Relaxed structures from a DFT study of N on O's site next to a vacancy of Al in Al2O3 (C2/m); on the Al site with 4 O at a mean 1.77 Å and the O site with 3 Al at a mean 1.83 Å

They can include metastable forms, forms that only their symmetry keeps from distorting, and reference structures, such as a clean host or a free molecule. Many lattices were held, and may come from another functional. Learned potentials proposed many of the starting structures, and made any amorphous part.

A supercell with the defect (75 Al, 1 N and 113 O atoms, charge +1, net moment 1 μB), relaxed in HSE06:
189
Lattice="1.3533 11.64 -5.4554 -10.4556 5.82 -5.4297 3.1978 7.275 10.8979" pbc="T T T"
Al -8.436 14.655 -9.281
N -7.885 17 -8.613
O -8.054 11.618 -7.572
O -8.102 14.552 -7.53
O -8.126 17.368 -7.499
Al -5.192 15.984 -7.055
Al -5.193 13.079 -7.045
O -4.239 11.639 -6.768
O -4.264 14.538 -6.764
Al -8.357 10.147 -6.435
Al -8.354 13.036 -6.443
Al -2.412 14.549 -6.443
Al -8.413 15.839 -6.235
O -6.501 10.193 -5.822
O -6.512 13.094 -5.805
O -6.539 15.999 -5.833
O -6.553 18.878 -5.844
O -0.585 11.634 -5.672
O -8.48 8.73 -5.085
O -2.612 10.175 -5.072
O -8.498 11.627 -5.067
O -2.6 13.105 -5.079
O -2.588 16.006 -5.084
O -8.506 14.502 -4.99
Al -6.72 5.824 -4.501
Al -6.677 8.712 -4.473
Al -6.665 11.618 -4.459
Al -6.649 17.448 -4.457
Al -0.825 10.223 -4.399
Al -0.795 13.072 -4.411
Al -6.641 14.51 -4.422
Al -6.653 20.345 -4.402
O 1.033 13.016 -4.257
O 1.044 10.272 -4.212
O -4.839 8.722 -4.113
O -4.833 11.638 -4.114
O -4.821 14.551 -4.117
O -4.821 17.461 -4.129
Al -3.896 7.27 -3.835
Al -3.904 10.178 -3.833
Al -3.885 13.087 -3.838
Al -3.873 16.006 -3.842
O -6.96 4.379 -3.306
O -7.016 7.249 -3.317
O -1.069 8.747 -3.296
O -6.975 10.171 -3.325
O -6.97 13.076 -3.285
O -1.075 14.545 -3.309
O -6.968 16.002 -3.336
O -6.973 18.907 -3.315
O -6.934 21.862 -3.329
O -1.174 11.642 -3.237
O -3.491 4.369 -2.136
O -3.489 7.267 -2.124
O -3.526 10.178 -2.115
O -3.523 13.099 -2.122
O -3.511 16.017 -2.126
O -3.495 18.94 -2.125
Al -6.529 10.157 -1.65
Al -0.658 5.774 -1.601
Al -6.568 7.257 -1.622
Al -0.666 8.703 -1.598
Al -0.679 11.627 -1.582
Al -6.562 13.097 -1.586
Al -0.67 14.545 -1.614
Al -6.533 16.05 -1.649
Al -0.673 17.457 -1.61
Al -6.569 18.976 -1.595
Al -6.56 21.968 -1.584
O 0.258 4.303 -1.341
O -5.639 5.812 -1.3
O 0.261 7.247 -1.295
O -5.636 8.701 -1.312
O 0.273 10.174 -1.295
O -5.661 11.63 -1.279
O 0.281 13.081 -1.318
O -5.661 14.569 -1.298
O 0.275 16.003 -1.311
O -5.634 17.507 -1.33
O -5.654 20.445 -1.337
Al -3.785 5.811 -0.988
Al -3.789 8.715 -0.986
Al -3.792 11.639 -0.989
Al -3.792 14.559 -0.995
Al -3.795 17.486 -0.992
Al -3.815 20.403 -0.974
Al 2.049 13.208 -0.863
O -1.965 2.92 -0.378
O -1.95 5.812 -0.354
O -1.958 8.73 -0.353
O -7.865 10.126 -0.424
O -1.96 14.55 -0.376
O -1.966 17.462 -0.369
O -1.965 11.636 -0.346
O -7.833 13.095 -0.229
O 1.937 11.634 0.349
O -3.94 7.272 0.382
O -3.956 10.189 0.387
O -3.957 13.098 0.355
O 1.958 14.58 0.394
O -3.957 16.002 0.369
O -3.953 18.926 0.372
O -3.93 21.827 0.388
Al -7.952 11.455 0.819
Al -2.087 4.338 0.986
Al -2.107 7.251 1.008
Al -2.113 10.172 1.01
Al -2.119 13.097 1.004
Al -2.115 16.02 0.997
Al -2.116 18.929 1.005
O -0.246 4.303 1.347
O -6.181 8.729 1.316
O -0.251 10.159 1.34
O -6.225 11.651 1.347
O -0.258 13.104 1.303
O -6.22 14.554 1.336
O -0.261 16.03 1.312
O -6.176 17.485 1.313
O -0.26 18.926 1.319
O -6.159 20.43 1.345
O -0.266 7.234 1.36
Al 0.652 2.771 1.557
Al 0.674 5.767 1.617
Al -5.233 7.276 1.624
Al -5.245 10.186 1.625
Al 0.644 11.64 1.619
Al -5.253 13.103 1.581
Al 0.636 14.57 1.639
Al -5.248 16.028 1.61
Al 0.666 17.475 1.632
Al -5.246 18.956 1.617
Al 0.642 8.688 1.677
O -2.411 5.798 2.14
O -2.4 8.716 2.144
O -2.377 11.631 2.133
O -2.377 14.562 2.121
O -2.407 17.471 2.133
O -2.413 20.373 2.15
O -4.688 13.094 3.202
O 1.017 2.848 3.306
O 1.077 5.825 3.346
O -4.819 10.187 3.313
O 1.065 11.664 3.313
O 1.079 14.566 3.322
O -4.811 16.008 3.293
O 1.123 17.478 3.317
O 1.119 20.365 3.318
O 1.076 8.719 3.378
Al -2.003 11.647 3.843
Al -1.991 14.562 3.834
Al -1.997 17.471 3.843
Al -2.029 8.727 3.857
O -1.071 10.177 4.138
O -1.064 13.101 4.121
O -6.932 14.479 4.146
O -1.055 16.018 4.116
O -1.083 7.27 4.155
O -6.934 11.724 4.189
Al 0.744 4.339 4.38
Al 0.746 10.236 4.431
Al -5.095 11.678 4.382
Al -5.091 14.526 4.364
Al 0.733 7.274 4.503
Al 0.766 13.126 4.466
Al 0.779 16.026 4.467
Al 0.85 18.922 4.466
O 2.601 10.242 5.006
O -3.314 8.73 5.098
O -3.286 11.625 5.082
O 2.596 13.116 5.084
O -3.278 14.573 5.07
O 2.589 16.02 5.085
O -5.292 13.117 5.575
O 0.612 11.639 5.822
O 0.608 14.555 5.826
O 0.667 5.866 5.882
O 0.669 8.692 5.896
Al 2.505 8.936 6.257
Al -3.475 10.186 6.45
Al 2.458 14.595 6.443
Al 2.441 11.711 6.463
O -1.621 10.185 6.776
O -1.645 13.102 6.764
Al -0.691 8.742 7.09
Al -0.709 11.654 7.06
O 2.171 10.177 7.548
O 2.146 13.126 7.587
Al 2.545 10.064 9.287
Al 3.176 7.306 10.792
